Simulation summary

When the reaction N-Hf(NH2)2(NMe2)* + NH3 → N-Hf(NH2)3* + HNMe2 (co-reactant's ligand exchange; following N-H* + Hf(NMe2)4 → N-Hf(NMe2)3* + HNMe2 and then N-Hf(NMe2)3* + NH3 → N-Hf(NH2)(NMe2)2* + HNMe2 and then N-Hf(NH2)(NMe2)2* + NH3 → N-Hf(NH2)2(NMe2)* + HNMe2; the grafted Hf is bonded to one N, one NH and one NH2 of the surface) on β-Si3N4(0001) with 6.0 NH2 and 6.0 NH per nm² (1.50 nm² cell) is calculated with transition-state theory on ωB97M-V//r2SCAN+rVV10 (remark: r2SCAN+rVV10 missed its lab check on barriers; the products lie above the transition state), the log10 of the rate constant of crossing the barrier in s⁻¹ (from the adsorbed state, 300 °C) is 5.2 and the log10 of the rate constant of crossing the barrier in s⁻¹ (from the adsorbed state, 400 °C) is 6.4.
We ran RPBE on the Σ49 (853)[-111] symmetric tilt grain boundary in fcc Rh (remark: not checked against measurements) and found that its work of separation is 3.05 J/m².
We ran HSE06 on substitutional nickel on the zirconium site in monoclinic zirconium oxide (space group P2₁/c, No. 14) (ground-state configuration in each charge state) (remark: the supercell may bias an open shell's anisotropy; not checked against measurements) and found that its change in formation energy at a hydrostatic volume change of -1.5% (charge -2, Fermi level at the valence band top) is 30 meV, its change in formation energy at a hydrostatic volume change of +1.5% (charge -2, Fermi level at the valence band top) is 2 meV, its change in formation energy at -2% biaxial strain in the (001) plane (charge -2, Fermi level at the valence band top) is 158 meV, its change in formation energy at +2% biaxial strain in the (001) plane (charge -2, Fermi level at the valence band top) is -86 meV, its change in formation energy at -1% strain under uniaxial stress along [100] (charge -2, Fermi level at the valence band top) is 77 meV and its change in formation energy at +1% strain under uniaxial stress along [100] (charge -2, Fermi level at the valence band top) is -74 meV.
We ran rev-vdW-DF2 on the reaction MoO2I2* → MoOI2* + O* on Si-terminated hexagonal MoSi2(10-11) (remark: this method puts whole depositions too far uphill) and found that its reaction energy (each species adsorbed separately) is -0.58 eV.
We ran transition-state theory on rev-vdW-DF2//r2SCAN+rVV10 on the reaction Ru(dmbd)(CO)3 → Ru(dmbd)(CO)2* + CO* (Ru(dmbd)(CO)3 = tricarbonyl(2,3-dimethylbutadiene)ruthenium) at a full inhibitor layer of acetylacetone (enol) (bound by Hacac → C5H7O2* + ½ H2; 2.7 per nm²), less one molecule per cell, on bare Cu(111) slab (1.48 nm² slab cell, gas phase at 10 Pa) (remark: not checked against measurements; from a constrained structure, not a true saddle; the inhibitors move aside, over an unknown barrier; the product can fall back, so it assumes a further step that takes 1 s; with estimated vibrations) and found that its log10 of the net rate per site in s⁻¹, ignoring competing reactions (150 °C) is -7.3, its log10 of the net rate per site in s⁻¹, ignoring competing reactions (250 °C) is -9.1 and its log10 of the net rate per site in s⁻¹, ignoring competing reactions (350 °C) is -10.3.
When gaseous LaO(OH)⁺ (doublet, cation of: hydroxooxolanthanum) is calculated with ωB97X-D3(BJ), the harmonic wavenumber (mode 1 of 6 in ascending order) is 113 cm-1, the harmonic wavenumber (mode 2 of 6 in ascending order) is 416 cm-1, the harmonic wavenumber (mode 3 of 6 in ascending order) is 473 cm-1, the harmonic wavenumber (mode 4 of 6 in ascending order) is 548 cm-1, the harmonic wavenumber (mode 5 of 6 in ascending order) is 669 cm-1 and the harmonic wavenumber (mode 6 of 6 in ascending order) is 3912 cm-1.
When H2 adsorbed on Ru(0001) precovered with 1.3 dmpd per nm² (1.59 nm² cell, dmpd: 2,4-dimethylpentadienyl) is calculated with rev-vdW-DF2 (remark: this method missed its lab check on clean surfaces), the adsorption energy (negative if bound) is -0.54 eV.
We ran ωB97M-V/SMD//B3LYP-D4 on the cleavage of the Ga–O bond by HF in water for the Ga(OH)₂(H₂O)-OGa(OH)₂(H₂O) cluster model of Ga₂O₃ (1 M etchant, 3 more waters treated explicitly, bond from the metal to the incoming group forms first) (remark: this method missed its lab check; the metal has fewer neighbors than in many solids, so may react far more easily than its film; the metal may hold too few waters; ωB97M-V's barriers on metals are below measured ones; forms with a further bridge, which can be much lower, were left out) and found that its Gibbs energy barrier at 25 °C (largest rise from the reactants or any minimum reached first) is 30.9 kJ/mol and its log10 of the Eyring rate per bond in s⁻¹ (25 °C, 1 mol/L of etchant) is 7.4.
We ran PBEsol on the band of the Si-O stretch of OH bonded to Si (mixed with the bend of OH bonded to Si; motion of the slab's own bonds; 4 modes per cell) at the reacting site before the step O-H* + HfCp(NMe2)3 → O-Hf(C5H5)(NMe2)2* + HNMe2 on α-cristobalite SiO₂(101) surface with 4.9 single silanol groups per nm² (cell area 1.6 nm²) and found that its mean length of the stretching bonds is 1.642 Å.
When the aqueous cleavage of the Al-O bond of [AlF2(H2O)3-OH2]⁺ by water (3 further explicit waters, in pure water, water exchange) is calculated with r2SCAN-D4/SMD//B3LYP-D4 (remark: this method missed its lab check; ωB97M-V's barriers on metals are below measured ones), the Gibbs energy barrier at 25 °C (largest rise from the reactants or any minimum reached first) is 33.7 kJ/mol and the log10 of the Eyring rate per bond in s⁻¹ (25 °C, in pure water) is 6.9.
When an O atom (bonded to 2 In and 2 Ga; 2.95 Å from the defect) at an O vacancy (charge +2; the missing O was bonded to 2 In, 1 Ga and 1 Zn; nearest metals Ga at 2.2 Å, Zn at 2.4 Å, In at 2.4 Å, In at 3.0 Å and Zn at 3.4 Å) in amorphous InGaZnO4 is calculated with LAK on r2SCAN geometries (remark: such values missed their lab check; a learned potential made the glass; the sign means little, as η is near 1), the quadrupole coupling C_Q of ¹⁷O is -3.54 MHz.
When an In atom (bonded to 6 O; 3.82 Å from the defect) at an O vacancy (charge 0; the missing O was bonded to 3 In; nearest metals In at 1.8 Å, In at 1.9 Å, In at 2.3 Å, Zn at 3.1 Å and Zn at 3.2 Å) in amorphous indium zinc oxide with an atomic In:Zn ratio of 1:5 is calculated with LAK on r2SCAN geometries (remark: such values missed their lab check, which had only other elements; a learned potential made the glass), the quadrupole coupling C_Q of ¹¹⁵In is -167 MHz.
We ran HSE06 on r2SCAN geometries on an O atom (bonded to 3 In at 2.07 to 2.14 Å) in amorphous indium zinc oxide with an atomic In:Zn ratio of 5:1 (pristine, quenched model 2) (remark: such values missed their lab check; a learned potential made the glass) and found that its quadrupole coupling C_Q of ¹⁷O is 4.50 MHz.
When the reaction Si-O + H2 → Si-H + H-O of one molecule with one Si-O bond in vitreous HfSiO₄ (one bond chosen as representative, 1.62 Å long, coordination 4 O at the attacked Si and 2 Si at the leaving O, angle at that O 133°) is calculated with PBE0-D3(BJ) on r2SCAN+rVV10 geometries (remark: not checked against measurements; a learned potential made the glass; the search is unsure in glasses with a metal), the energy of the molecule beside the bond before it reacts (relative to the free gas and the empty glass) is -0.11 eV.
When an ordered alloy with B on 1 of 2 Al sites in AlN (space group P63mc) (wurtzite structure, neutral AlBN2 cell of symmetry P3m1, B fills whole (0001) planes, in tension along [0001], other stresses relaxed) is calculated with r²SCAN (remark: not checked against measurements; earlier instabilities weren't tested), the ideal tensile strength (first peak of the true stress) is 57.1 GPa, the engineering tensile strain at the peak stress is 15 % and the change in the ideal tensile strength from the pure host's is 33.6 %.
We ran HSE06 on the hydrogen-carbon pair (Hᵢ–C_As) in AlAs (aluminium arsenide) (ground-state configuration in each charge state) (remark: not checked against measurements) and found that its lowest principal value of the elastic dipole (positive if it expands the crystal) (charge -2, Fermi level at the valence band top) is -12.7 eV, its middle principal value of the elastic dipole (positive if it expands the crystal) (charge -2, Fermi level at the valence band top) is -12.0 eV and its highest principal value of the elastic dipole (positive if it expands the crystal) (charge -2, Fermi level at the valence band top) is -11.2 eV.
When gaseous SbMe2(NHtBu) is calculated with PBE0-D3(BJ), the shortest Sb-C distance (centre to ligand) is 2.147 Å, the longest Sb-C distance (centre to ligand) is 2.161 Å, the Sb-N distance (centre to ligand) is 2.041 Å, the intrinsic atomic orbital charge on the central Sb is 0.87 e and the Bader charge on the central Sb is 1.27 e.
We ran PW6B95-D3(BJ)//ωB97X-D3(BJ) on the gas-phase reaction Si(CH3)3(NHSi(CH3)3) + cyclo[OSiH2OSiH2OSiH2OSiH2] → Si(CH3)3(NHSiH2OSiH2OSiH2OSiH2OSi(CH3)3) (second reactant: a molecular model of a siloxane ring of four Si; surface modeled: silica) (remark: not checked against measurements) and found that its reaction enthalpy at 298 K is -42.0 kJ/mol.
When dangling bond on a silicon atom with two Si and one O nearest neighbors, in the vicinity of the interface of the Si(001)/SiO₂/HfO₂ stack (0.6 Å into the Si from interface 1, the upper (001) face of Si against SiO2, total charge 0, reaction: Si-H + H2O → Si-OH + H2) is calculated with RPBE + transition-state theory with a kT/h prefactor (remark: one path at one site in one model; the products have a lower arrangement; not checked against measurements), the log10 of the zero-point-corrected reverse rate per second (at 125 °C) is -4.1 and the log10 of the zero-point-corrected reverse rate per second (at 400 °C) is 3.1.
We ran r²SCAN on an O atom (bonded to 2 In and 2 Zn; 2.36 Å from the defect) at interstitial H (charge -1; as H on metal; nearest metals Zn at 1.6 Å, In at 2.1 Å, In at 2.3 Å, Zn at 2.6 Å and Zn at 3.1 Å) in amorphous indium zinc oxide with an atomic In:Zn ratio of 1:1 (remark: such values missed their lab check; a learned potential made the glass; usually not the lowest form at this charge; includes a lasting rearrangement of the glass) and found that its quadrupole coupling C_Q of ¹⁷O is 3.77 MHz and its field-gradient asymmetry η is 0.28.
When SiH₃F* dissociation to SiH₃* + F* on the CoSi(100) surface exposing both Co and Si is calculated with harmonic transition-state theory on r2SCAN+rVV10//rev-vdW-DF2 (remark: the same calculation in rev-vdW-DF2 missed its lab check on barriers; the saddle has no imaginary mode on a rigid slab; it probably has a faster way to split; the slab's lower magnetic state isn't used), the log10 of the forward rate constant in s⁻¹ (200 °C) is 9.4, the log10 of the forward rate constant in s⁻¹ (300 °C) is 9.8, the log10 of the forward rate constant in s⁻¹ (400 °C) is 10.1, the log10 of the backward rate constant in s⁻¹ (300 °C, per site at unit coverages) is 8.5 and the log10 of the reaction probability per collision from the gas (300 °C) is 0.0.
We ran scalar-relativistic Hartree-Fock on an isolated pair of neutral Co and Ag atoms (lowest electronic state found, relative to the separate atoms) (remark: not checked against measurements) and found that its interaction energy (0.3 Å apart) is 8089.3 eV, its interaction energy (0.35 Å apart) is 5437.7 eV, its interaction energy (0.4 Å apart) is 3778.8 eV, its interaction energy (0.45 Å apart) is 2716.7 eV, its interaction energy (0.5 Å apart) is 1996.1 eV and its interaction energy (0.6 Å apart) is 1049.4 eV.
When reacted acetone (turned into C3H7O (with H from the slab, on Si)) on (OH + H)/Si(100)-(2×1) (one pair per dimer, all OH on one side of the row) (adsorbed at a surface density of 0.85 × 10¹⁴ per cm²) is calculated with r2SCAN on r2SCAN+rVV10 geometries (remark: other products may be lower), the shift of the vacuum level by the adsorbate (relative to the adsorbate-free surface) is -0.09 eV.
We ran HSE06 (partly with r2SCAN force constants) + T-matrix and Boltzmann transport on substitutional iron on the carbon site in 4H-carborundum (4H phase, k site of the C sublattice, charge state 0, Fe relaxed off-center as in a vacancy–interstitial complex, averaged over crystal directions) (remark: the same calculation in r2SCAN missed its lab check; from a small supercell, whose images affect the defect strongly) and found that its threshold defect concentration (lowering the lattice thermal conductivity at 300 K by 10%) is 1.7e+18 cm⁻³ and its threshold defect concentration (lowering the lattice thermal conductivity at 300 K by 50%) is 3.4e+19 cm⁻³.
We ran a collision-limit estimate on ωB97M-V//PBE0-D3(BJ) on the gas-phase reaction LaCl2(NHtBu) → LaCl2 + NHtBu (remark: not checked against measurements) and found that its log10 of an upper bound on the high-pressure rate constant in s⁻¹ (200 °C) is -25.5, its log10 of an upper bound on the high-pressure rate constant in s⁻¹ (300 °C) is -17.6 and its log10 of an upper bound on the high-pressure rate constant in s⁻¹ (400 °C) is -12.1.
We ran transition-state theory on ωB97M(2)//PBE0-D3(BJ) on the gas-phase reaction TiCl3(NHEt) → TiHCl3 + HN=CHMe (remark: not checked against measurements; the saddle lies below the separated products) and found that its log10 of the high-pressure rate constant in s⁻¹ (200 °C) is -8.5, its log10 of the high-pressure rate constant in s⁻¹ (300 °C) is -4.8 and its log10 of the high-pressure rate constant in s⁻¹ (400 °C) is -2.1.
When substitutional silicon on the oxygen site in monoclinic ordered Hf₀.₅Zr₀.₅O₂ (space group P2₁, No. 4) (ordered alloy structure, 2a position with a local environment of 2 Zr, 1 Hf and 1 O, site–neighbour distances averaging 2.21 Å) is calculated with r²SCAN, the distance from the Si atom to its nearest neighbour, O (charge +6) is 1.77 Å, the displacement of the Si atom from the lattice site (charge +6) is 2.35 Å, the distance from the Si atom to its nearest neighbour, O (charge +2) is 1.73 Å, the displacement of the Si atom from the lattice site (charge +2) is 1.12 Å, the distance from the Si atom to its nearest neighbour, O (charge +1) is 1.83 Å and the displacement of the Si atom from the lattice site (charge +1) is 1.04 Å.
When a pseudomorphic Au film on Pd(110) (1 ML coverage) is calculated with r2SCAN+rVV10 (remark: the program warned about an electronic state; the slab's magnetism may be an artefact), the work function is 5.26 eV, the shortest distance from the first layer to substrate Pd is 2.77 Å, the Bader charge per atom of the first layer is -0.10 e, the magnitude of the top layer's Hirshfeld spin moment per atom is 0.01 μB and the top layer's d-band centre relative to the Fermi level is -3.18 eV.
We ran r²SCAN on Al_Zr in a stack of (010)-oriented m-ZrO₂ between (001)-oriented TiN electrodes with an O excess of 5.5 nm⁻² (8.4 angstrom from the electrode's outer atomic plane at interface no. 1, inside monoclinic ZrO₂, bonding partners 7 O, 9.2×10¹³ per square centimetre) (remark: one site in one model; not checked against measurements) and found that its formation energy at the electrode's Fermi level (against fcc Al and hcp Zr) is 2.84 eV.
When SiH₃N(CH₃)₂_ads → SiH₂N(CH₃)₂_ads + H_ads on silicon-terminated TaSi₂(101̄2) is calculated with rev-vdW-DF2 (remark: not checked against measurements), the reaction energy (each species adsorbed separately) is -0.44 eV.
When the reaction Si3H8(g) + H* → Si2H5* + SiH4(g) (exchange with a surface group; the molecule's Si atom gives one of its own H atoms to the leaving group, and takes the surface's) at a surface Ge atom on H/Ge(110) (1.36 nm² surface cell) is calculated with transition-state theory on ωB97M-V//r2SCAN+rVV10 with a CCSD(T) cluster correction (remark: not checked against measurements), the log10 of the rate of crossing the barrier in s⁻¹ (from the gas at 1 Torr, per free site, 300 °C) is -11.5, the log10 of the rate of crossing the barrier in s⁻¹ (from the gas at 1 Torr, per free site, 400 °C) is -9.6, the log10 of the rate of crossing the barrier in s⁻¹ (from the gas at 1 Torr, per free site, 500 °C) is -8.2, the log10 of the rate constant of crossing the barrier in s⁻¹ (from the adsorbed state, 300 °C) is -3.7, the log10 of the rate constant of crossing the barrier in s⁻¹ (from the adsorbed state, 400 °C) is -1.4 and the log10 of the rate constant of crossing the barrier in s⁻¹ (from the adsorbed state, 500 °C) is 0.4.
When the reaction O-H* + HfCp(OMe)3 → O-Hf(C5H5)(OMe)2* + MeOH (HfCp(OMe)3 = (cyclopentadienyl)trimethoxohafnium) at a full inhibitor layer of bis(dimethylamino)dimethylsilane (bound by SiMe2(NMe2)2 + H* → SiC4H12N* + C2H7N; 1.7 per nm²) on amorphous HfO₂ surface bearing 6.7 OH groups per nm² (1.19 nm² supercell) is calculated with optB88-vdW//r2SCAN+rVV10 (remark: not checked against measurements; includes a rearrangement of the surface; one patch of a glass that a learned potential made), the reaction energy (from the separated reactants to the adsorbed products) is -1.04 eV and the reaction energy (from the separated reactants to the separated products) is -0.34 eV.